Calculations on RbKSc2S4 in P-6m2 with HLE17 yield an average electron effective mass of 1.10 m₀.

Calculations on Mg3HfTi2Ir3Al3 in Imm2, No. 44 with LAK (remark: doubtful) yield an average electron effective mass of 0.97 m₀.

Calculations on Sr2MnHgO2Se2 in Cm with HSEsol yield an average electron effective mass of 0.22 m₀.

Calculations on SrBi2S4 in Cmcm with DFT-PBEsol yield an average electron effective mass of 0.22 m₀.

Calculations on Pb4Zn2Se3Te3 in Cm, No. 8 with DFT-PBEsol yield an average electron effective mass of 0.53 m₀.

With DFT-r2SCAN, we obtain for KTlPbI4 in Cm an average electron effective mass of 0.43 m₀.

With DFT (LDA), we obtain for BaSrCa2Zn2Te6 in Amm2, No. 38 an average electron effective mass of 0.34 m₀.

With DFT-PBEsol, we obtain for AuBiW2O8 in P-1, No. 2 an average electron effective mass of 1.13 m₀.

With MGGAC, we obtain for ZrRuAl2 in F-43m, No. 216 (remark: doubtful) an average electron effective mass of 0.35 m₀.

With DFT-r2SCAN, we obtain for InGaAl2Sb4 in Cm, No. 8 an average electron effective mass of 0.08 m₀.

With rVV10, we obtain for InSnO3 in P-31m, No. 162 an average electron effective mass of 0.18 m₀.

With DFT-PBEsol, we obtain for Cs3PS3 in R3m, No. 160 an average electron effective mass of 0.62 m₀.

With DFT-PBEsol, we obtain for Pb2SnMgSe4 in Pm an average electron effective mass of 0.40 m₀.

Calculations on Rb3SbSe4 in I-43m, No. 217 with DFT-r2SCAN (remark: doubtful) yield an average electron effective mass of 0.79 m₀.

Calculations on KLi5F6 in C2/m with DFT-HSE06 yield an average electron effective mass of 0.74 m₀.

Calculations on SrSnS3 in C2/m, No. 12 with DFT-PBEsol yield an average electron effective mass of 0.76 m₀.

With optB88-vdW, we obtain for Rb2LaAgI6 in P-3m1, No. 164 an average electron effective mass of 0.71 m₀.

With DFT-r2SCAN, we obtain for K2RbSc3S6 in Cm, No. 8 (remark: doubtful) an average electron effective mass of 0.85 m₀.

Calculations on MgSnTeO6 in P312, No. 149 with DFT-PBEsol yield an average electron effective mass of 0.31 m₀.

Calculations on Li6TePo2 in Immm, No. 71 with r2SCAN+D3(BJ)-ATM (remark: doubtful) yield an average electron effective mass of 0.35 m₀.

Calculations on YSc5AlN7 in R3m, No. 160 with DFT-r2SCAN yield an average electron effective mass of 0.27 m₀.

With DFT-HSE06, we obtain for MgHgSi2As3P in P1, No. 1 an average electron effective mass of 0.15 m₀.

With DFT-PBEsol, we obtain for ScIn3Ga2N6 in P3m1 an average electron effective mass of 0.12 m₀.

With DFT-PBEsol, we obtain for In2Al5P3As4 in R3m, No. 160 an average electron effective mass of 0.34 m₀.